DFT results

At the DFT-PBEsol level, Gd2O3 [P-4m2] shows a net spin moment of 2.80 Bohr magnetons per atom. According to rev-vdW-DF2, LiSbS₂ [Pnma] has an E_form of -0.81 eV atom⁻¹.